Simulation summary

- Mg diffusion along the coincidence interface of Ru(0001) with Ti-terminated TiN(111), 16:13 surface unit cells, twist angle 13.9°, in-plane strain in TiN of 0.3% and 0.3%: r2SCAN (remark: this method missed its lab check; an idealized interface) ΔE_sub of Mg relative to the most stable Mg state there 0.00 eV, substitutional magnesium–ruthenium vacancy pair energy relative to the most stable magnesium state there 1.57 eV